Task: estimate the transition-state theory on PBEsol result for an isolated Bi adatom at the A step of stepped Pt(111) (square microfacet) (remark: the same calculation in r2SCAN+rVV10 missed its lab check on barriers).
Answer: k_edge per path for hopping along the step foot (T = 25 °C) 1500 s⁻¹, k_edge per path for hopping along the step foot (T = 100 °C) 100000 s⁻¹, k_edge per path for hopping along the step foot (T = 250 °C) 1.3e+07 s⁻¹ and k_edge per path for hopping along the step foot (T = 400 °C) 1.8e+08 s⁻¹

Q: What does transition-state theory on RPBE with r2SCAN+rVV10's prefactor give for an isolated Nb adatom at the A step of stepped Os(0001) (square microfacet) (remark: the same calculation in r2SCAN+rVV10 missed its lab check on barriers)?
A: The k_edge per path for hopping along the step foot (T = 25 °C) is 4.1e-06 s⁻¹, the k_edge per path for hopping along the step foot (T = 100 °C) is 0.017 s⁻¹, the k_edge per path for hopping along the step foot (T = 250 °C) is 240 s⁻¹ and the k_edge per path for hopping along the step foot (T = 400 °C) is 46000 s⁻¹.

Q: What does transition-state theory on RPBE with r2SCAN+rVV10's prefactor give for a single Ag adatom at a B step (with a triangular microfacet) of Ir(111) (remark: the same calculation in r2SCAN+rVV10 missed its lab check on barriers)?
A: The k_edge per path for hopping along the step foot (T = 25 °C) is 8.3e+06 s⁻¹, the k_edge per path for hopping along the step foot (T = 100 °C) is 9.8e+07 s⁻¹, the k_edge per path for hopping along the step foot (T = 250 °C) is 1.6e+09 s⁻¹ and the k_edge per path for hopping along the step foot (T = 400 °C) is 7.7e+09 s⁻¹.

Task: estimate the transition-state theory on r2SCAN+rVV10 result for a single Mn adatom at an A step (with a square microfacet) of Ag(111) (remark: this method missed its lab check on barriers; the adatom is metastable, as it's lower once it enters or rearranges the surface).
Answer: k_edge per path for hopping along the step foot (T = 25 °C) 3e+07 s⁻¹, k_edge per path for hopping along the step foot (T = 100 °C) 3.2e+08 s⁻¹, k_edge per path for hopping along the step foot (T = 250 °C) 4.6e+09 s⁻¹ and k_edge per path for hopping along the step foot (T = 400 °C) 2e+10 s⁻¹

Q: What does transition-state theory on RPBE with PBEsol's prefactor give for a single Zn adatom at an A step (with a square microfacet) of Rh(111) (remark: the same calculation in r2SCAN+rVV10 missed its lab check on barriers)?
A: The k_edge per path for hopping along the step foot (T = 25 °C) is 840000 s⁻¹, the k_edge per path for hopping along the step foot (T = 100 °C) is 1.9e+07 s⁻¹, the k_edge per path for hopping along the step foot (T = 250 °C) is 6.5e+08 s⁻¹ and the k_edge per path for hopping along the step foot (T = 400 °C) is 4.7e+09 s⁻¹.